Calculated properties

compound; space group; case; theory; remark; result
tetragonal Ba3SiO5; No. 140; Ba-site Ti (8-fold site), 1 in 12; rev-vdW-DF2; doubtful: it includes the strain energy of another functional's geometry; ΔE_sub 2.76 eV
tetragonal AlZn2La3 (110); No. 123; 7.8 Å film; PBEsol; -; WF 3.19 eV